Relaxed structures from a DFT study of Mn on Al's site in Ga3AlAs4 (P-43m)

They can include metastable forms and reference structures, such as a clean host or a free molecule. Learned potentials proposed many of the starting structures, and made any amorphous part.

A periodic cell (Al5As24Ga18Mn, charge -3, net moment 3 μB), relaxed in DD-RSH-CAM:
48
Lattice="-5.6712 -5.6712 5.6712 -5.6712 5.6712 5.6712 -5.6712 0 -11.3425" pbc="T T T"
As -7.072 1.393 -7.109
Ga -8.497 -2.826 -5.65
Al -5.665 0.004 -5.69
Ga -8.493 2.817 -5.711
As -7.07 -1.384 -4.257
As -9.934 1.431 -4.259
As -9.87 -4.213 -4.204
Ga -14.159 -0.043 -2.85
Ga -2.853 0.025 -2.862
Ga -11.314 -2.826 -2.831
Ga -5.673 -2.816 -2.829
Ga -8.511 0.018 -2.842
Ga -11.376 2.816 -2.816
As -7.066 -4.238 -1.386
As -9.93 -1.38 -1.397
As -4.246 -1.412 -1.416
As -12.767 1.385 -1.392
As -7.086 1.43 -1.419
As -9.929 4.256 -1.423
Ga -8.509 -2.812 -0.001
Al -11.35 0.001 0.027
Al -5.669 0.003 -0.024
Mn -0.008 -0.001 0.007
Ga -8.51 2.848 -0.003
As -9.951 -4.239 1.387
As -12.771 -1.417 1.415
As -7.086 -1.38 1.399
As -9.933 1.431 1.418
As -4.245 1.389 1.389
As -7.088 4.251 1.421
Ga -11.344 -2.819 2.829
Ga -5.694 -2.825 2.823
Ga -8.507 0.018 2.838
Ga -2.855 -0.041 2.846
Ga -5.635 2.817 2.815
Ga -14.158 0.025 2.857
As -7.138 -4.212 4.198
As -9.948 -1.384 4.256
As -4.283 -1.423 4.281
As -7.081 1.429 4.256
Ga -8.514 -2.824 5.64
Al -11.354 0.003 5.691
Al -5.672 0.009 5.67
Ga -8.526 2.813 5.7
As -7.06 -1.424 7.059
As -9.941 1.39 7.104
As -7.138 4.203 7.135
As -9.885 -1.457 9.882

A periodic cell (Al5As24Ga18Mn, charge +4, net moment 4 μB), relaxed in DD-RSH-CAM:
48
Lattice="-5.6712 -5.6712 5.6712 -5.6712 5.6712 5.6712 -5.6712 0 -11.3425" pbc="T T T"
As -9.939 -1.397 -7.073
As -7.081 1.426 -7.085
Mn -11.347 -5.646 -5.661
Ga -8.476 -2.816 -5.72
Al -5.67 -0.005 -5.681
Ga -8.493 2.822 -5.641
As -9.927 1.417 -4.259
As -4.277 1.425 -4.262
As -9.832 -4.176 -4.173
As -7.08 -1.404 -4.244
Ga -14.149 0.025 -2.863
Ga -8.504 -0.005 -2.859
Ga -2.862 -0.038 -2.865
Ga -11.372 -2.816 -2.828
Ga -11.29 2.829 -2.829
Ga -5.661 2.826 -2.841
As -7.079 -4.242 -1.401
As -9.914 -1.401 -1.402
As -4.282 -1.408 -1.418
As -12.747 1.423 -1.42
As -7.098 1.407 -1.402
As -9.926 4.265 -1.397
Ga -8.499 -2.844 -0.01
Al -11.336 -0.004 -0.003
Al -5.668 -0.005 -0.001
Ga -8.505 2.819 -0.009
As -12.746 -1.411 1.425
As -7.108 -1.408 1.418
As -9.933 1.412 1.424
As -4.269 1.429 1.419
As -7.102 4.262 1.403
As -1.498 -1.475 1.484
Ga -5.624 -2.822 2.817
Ga -8.502 -0.008 2.838
Ga -11.343 2.821 2.824
Ga -5.724 2.827 2.823
Ga -14.146 -0.037 2.859
Ga -2.863 0.026 2.856
As -7.174 -4.18 4.171
As -9.946 -1.406 4.255
As -7.094 1.415 4.259
Ga -8.525 2.823 5.627
Ga -8.526 -2.817 5.703
Al -11.348 -0.009 5.67
Al -5.676 0.009 5.672
As -7.076 -1.404 7.074
As -9.933 1.417 7.081
As -9.861 -1.46 9.863
